Calculated properties

- gaseous Fe(OH)2, name: dihydroxoiron: binary-encounter-Bethe (BEB) theory on G0W0 levels//ωB97X-D3(BJ) (remark: not checked against measurements) peak total electron-impact ionization cross section 8.08 Å², electron energy at the peak of the ionization cross section 98 eV
- clean Si(001)-2×1, strained by −3.0% in its plane, neutral Te atom on Si's site, 2.22 nm² cell: rev-vdW-DF2//r2SCAN+rVV10 (remark: r2SCAN+rVV10 missed its lab check; may include the trapping of the dopant's carrier) segregation energy from the ninth atomic layer to the second atomic layer (negative if favourable) -1.22 eV, segregation energy from the ninth atomic layer to the third atomic layer (between the dimer rows) (negative if favourable) -0.50 eV, segregation energy from the ninth atomic layer to the fourth atomic layer (between the dimer rows) (negative if favourable) -0.49 eV, segregation energy from the ninth atomic layer to the sixth atomic layer (negative if favourable) -0.18 eV
- β-Si<sub>3</sub>N<sub>4</sub>(0001) with 6.0 × 10¹⁴ NH<sub>2</sub>/cm² and 6.0 × 10¹⁴ NH/cm², etch step (*N)2(*NH)Ge(NH2) + HCl(g) → (*N)2(*NH)GeCl + NH3(g) (HCl replacing NH2; Ge in place of the reacting Si atom), 1.50 nm² cell: transition-state theory on HSE06-D3(BJ)//r2SCAN+rVV10 with a ωB97M-V cluster correction (remark: r2SCAN+rVV10 missed its lab check on barriers; a higher saddle may lie on the way; the saddle covers only a later part of the step) log10 of the rate of crossing the barrier in s⁻¹ (from the gas at 1 Torr, per free site, 250 °C) -2.2, log10 of the rate of crossing the barrier in s⁻¹ (from the gas at 1 Torr, per free site, 600 °C) -0.3
- amorphous carbon hydrogenated to 36 at.% H (model composition C<sub>96</sub>H<sub>54</sub>), reaction C=C + NH3 → C(NH2)-CH of one molecule with one C=C bond, at one 1.35 Å bond picked for a low transition state and for a low product, with the attacked C bonded to 1 H and 2 C, and the double bond's other C to 1 H and 2 C at angles of 118° and 126° to the bond: PBE0-D3(BJ) on r2SCAN+rVV10 geometries (remark: barely checked against measurements; the glass is a bond-switching model; probably about 0.2 eV too low, to judge by coupled cluster on molecules) transition-state energy (relative to the free gas and the empty glass) 1.65 eV, activation barrier (from the molecule's lowest state beside the bond) 2.06 eV